1. MgTi$_{2}$B$_{2}$N$_{2}$ (R$\bar{3}$m): PBE crystallographic density D$_{x}$ 4.28 g/cm^3, energy of cohesion 6.15 eV/atom, N(E$_{F}$) 0.23 per eV per atom
2. KSi$_{2}$O$_{4}$Cl (R$\bar{3}$m): r2SCAN+rVV10 shear modulus 14 GPa, Young's modulus (Y) 37 GPa
3. LiSbO$_{2}$ (C2/c): r2SCAN+rVV10 crystallographic density D$_{x}$ 4.89 g/cm^3, energy of cohesion 4.25 eV/atom
4. CoNi$_{2}$Be$_{4}$B$_{3}$ (Cmc2$_{1}$): PBE crystallographic density D$_{x}$ 4.99 g/cm^3, energy relative to competing phases 70 meV per atom, energy of cohesion 5.04 eV/atom, N(E$_{F}$) 0.37 per eV per atom
5. Ag$_{3}$Co$_{2}$F$_{7}$ (Fmm2): r2SCAN+U average volume per atom 13.4 Å³ per atom
6. YOCl (Pmmn): HSE06+D3 net magnetization 0.00 Bohr magnetons per atom
7. BaSc$_{2}$OF$_{6}$ (Cmmm): r2SCAN calculated E$_{g}$ 4.79 eV
8. Cs3RbOBr2 (Immm): r2SCAN+rVV10 crystallographic density D$_{x}$ 3.95 g/cm^3, energy relative to competing phases 36 meV per atom, energy of cohesion 2.94 eV/atom
9. CsNdCdTe$_{3}$ (Cmcm): HSE06 (remark: 4f levels left out) calculated E$_{g}$^dir 2.26 eV
10. LiCoF$_{4}$ (Cc): a study of an altermagnet's splitting in HSE06 (with r2SCAN's k-mesh correction) (remark: from a coarse k-mesh) average altermagnetic splitting ⟨ΔE⟩ from HSE06 0.081 eV
11. Cs$_{2}$NiGeBr$_{6}$ (P$\bar{6}$m2): r2SCAN ΔE$_{f}$ -1.24 eV/atom
12. La$_{8}$I$_{7}$ (P$\bar{6}$m2): r2SCAN average volume per atom 35.2 Å³ per atom
13. LaMnSiF (P4/nmm): r2SCAN+rVV10 ΔE$_{f}$ -1.94 eV/atom
14. PrBiTe (P4/nmm): r2SCAN crystallographic density D$_{x}$ 8.20 g/cm^3, energy relative to competing phases -73 meV per atom, N(E$_{F}$) 0.10 per eV per atom
15. Li$_{3}$NbS$_{4}$ (Pmn2$_{1}$): r2SCAN average volume per atom 17.8 Å³ per atom
16. SrCeN$_{2}$ (P4/nmm): HSE06 calculated E$_{g}$^dir 1.22 eV